{"formula": "ScZrCu4Ga2", "sg": "P-6m2", "xc": "r2SCAN meta-GGA", "reflection dip wavelength λ_dip [nm]": 720, "reflectance at the dip [%]": 40}